Calculated properties

formula	space group	case	method	remark	fraction of the island perimeter made up of open steps along [11-2] [%]
Cu	Fm-3m	large monolayer island on the (111) surface, unreconstructed, Wulff shape at 0 K from the A step (close-packed, with a square microfacet), the B step (close-packed, with a triangular microfacet) and the open step along [11-2]	LDA on rescaled PBEsol geometries	the same calculation in r2SCAN+rVV10 missed its lab check	2